First-principles data

monoclinic TiCaBaO<sub>4</sub> (space group P2<sub>1</sub>/c, No. 14) | r²SCAN | density: 4.27 g cm⁻³ | E<sub>hull</sub> (compound itself excluded from the hull): 69 meV/atom | energy of cohesion: 6.17 eV atom⁻¹
orthorhombic Ga<sub>3</sub>AsP<sub>3</sub>H<sub>3</sub> (space group Cmc2<sub>1</sub>, No. 36), gap: own, wavelength: 589, thickness: 500 | r2SCAN with independent particles and HSEsol's gap | difference in optical absorption threshold between polarizations: 0.33 eV | α at λ = 589 nm: 0.00 per μm | maximum theoretical power conversion efficiency (PCE) of a solar absorber layer 500 nm thick: 12.4 % | high-frequency dielectric constant ε<sub>∞</sub> in the independent-particle approximation: 7.68
monoclinic ReMoCaKO<sub>8</sub> (space group P2/c, No. 13) | r²SCAN | incompressibility: 49 GPa
monoclinic W<sub>3</sub>Mg<sub>3</sub>Si<sub>4</sub>O<sub>10</sub>S<sub>6</sub>F<sub>2</sub> (space group Cm, No. 8), temperature: 300 | Boltzmann equation in the hybrid HSE06+D3 | direction-averaged lattice thermal conductivity κ<sub>lat</sub> at 300 K from the HSE06 phonon BTE: 41.84 W m-1 K-1 | HSE06 mean relative line width of the phonon modes at 300 K from the Peierls-Boltzmann equation: 0.69 % | relative coherence contribution to the lattice thermal conductivity at 300 K (BTE, HSE06): 1.81 %
trigonal AlLuTeO<sub>6</sub> (space group P312, No. 149) | r²SCAN | magnetic moment per atom: 0.00 Bohr magnetons per atom
monoclinic AlCuF<sub>5</sub> (space group C2/c, No. 15) | r2SCAN+U+rVV10 | incompressibility: 68 GPa
LiAl3SnSb2 (space group Imm2) | DD-RSH-CAM with spin-orbit coupling | computed E<sub>gap</sub>: 1.01 eV
GdCo2 (space group Fd-3m), (331) surface | r²SCAN | surface energy γ: 1.47 J/m^2
orthorhombic GaSiAs (space group P2<sub>1</sub>2<sub>1</sub>2<sub>1</sub>, No. 19) | r2SCANh | computed minimum direct band gap: 1.26 eV | computed fundamental gap including spin–orbit effects: 1.07 eV | density: 4.76 g cm⁻³ | E<sub>hull</sub> (compound itself excluded from the hull): 294 meV/atom
VW4 (space group R-3m), (0001) surface | r²SCAN | surface energy γ: 3.89 J/m^2
Mg4Te3Se (space group P-4m2) | r2SCAN+rVV10 | incompressibility: 41 GPa
Li5Zn2Ni3In5O15 (space group Cm) | HSE | computed minimum direct band gap: 2.89 eV
orthorhombic CdRb<sub>2</sub>Ge(100) (space group Cmcm, No. 63) | r²SCAN | surface energy γ: 0.24 J/m^2
monoclinic ReZr<sub>8</sub>(001) (space group C2/m, No. 12) | r²SCAN | surface energy γ: 1.58 J/m^2
rhombohedral CrH<sub>2</sub> (chromium(II) hydride) (space group R-3m, No. 166) | HSE06+D3 | ΔE<sub>f</sub>: 0.01 eV atom⁻¹
triclinic V<sub>2</sub>Hg<sub>3</sub>O<sub>6</sub>(011) (space group P-1, No. 2) | r²SCAN | surface energy γ: 0.24 J/m^2
triclinic (PH<sub>4</sub>)Cl·3HF (space group P1, No. 1) | r2SCAN+rVV10 | atomic volume: 11.0 Å³/atom
trigonal MoZrTeSeS<sub>2</sub> (space group P-3m1, No. 164), temperature: 300, bands: hse06 | Boltzmann transport at a constant relaxation time (r2SCAN's bands fitted to HSE06's, with spin-orbit coupling) | Seebeck coefficient α (no doping, 300 K): -162 μV/K
γ′-tetrairon mononitride(111) | r²SCAN | surface energy γ: 2.11 J/m^2
rhombohedral Al<sub>2</sub>Ga<sub>2</sub>Hg (space group R-3m, No. 166) | r2SCAN+rVV10 | intraband plasma frequency for a-axis polarisation: 9.35 eV | ω<sub>p</sub>,b: 9.35 eV | ħω_p,c: 7.41 eV | highest Drude plasma frequency along any direction: 9.35 eV
GeBr2 (space group P21/m) | r2SCAN+rVV10 | incompressibility: 11 GPa
tetragonal AlMg<sub>2</sub>CuTe<sub>4</sub> (space group I-42m, No. 121) | HSE | computed minimum direct band gap: 2.54 eV
orthorhombic Al<sub>4</sub>GaSb<sub>5</sub> (space group Imm2, No. 44) | r2SCAN+rVV10 | magnetic moment per atom: 0.00 Bohr magnetons per atom
rhombohedral CuLiSb<sub>2</sub>Te<sub>4</sub> (space group R3m, No. 160) | r²SCAN | atomic volume: 28.8 Å³/atom